## Al2Ge2O7 (P21/c), (010) surface, 4.8 Å film
TASK results
electron affinity: 2.87 eV

## Cs₂PdTe₂ (Immm, orthorhombic), (010) face, film 8.2 angstroms in thickness
PBEsol results
electron affinity: 2.82 eV

## LiFeAl2O6 (C2/m), (010) surface, 12.6 Å film
HSE06 results
remark: not the ground state
electron affinity: 4.68 eV

## Hg₃STe₂ (Cmc2₁, orthorhombic), (100) face, film 20.0 angstroms in thickness
HSE06 results
electron affinity: 4.67 eV

## SrSnS₂ (P2₁/m, monoclinic), (010) face, film 4.1 angstroms in thickness
HSE12s results
electron affinity: 2.32 eV

## delafossite ScAgO₂, (11-20) face, film 6.4 angstroms in thickness
LDA results
electron affinity: 3.11 eV

## FrAuI₂Cl (I4/mmm, tetragonal), (100) face, film 4.1 angstroms in thickness
HSE06 results
electron affinity: 4.69 eV

## ordered CaAuP₀.₅Sb₀.₅ (P3m1, trigonal), (11-20) face, film 8.9 angstroms in thickness
PBEsol results
electron affinity: 3.27 eV

## half-Heusler ZrIrAs, (110) face, film 17.2 angstroms in thickness
HSE12s results
electron affinity: 3.67 eV

## K₂Na₂HgAs₂ (R-3m, rhombohedral), (11-20) face, film 8.0 angstroms in thickness
PBEsol results
electron affinity: 2.71 eV

## Hf3TiS5Se3, neutral Se vacancy (site 1 of 3) in a sheet, 36-atom cell
r²SCAN results
electron affinity: 5.08 eV

## TiPtSe₄ (C2/m, monoclinic), two-dimensional (2D) nanosheet, 3-layer stack
r2SCAN+rVV10+SOC results
electron affinity: 4.91 eV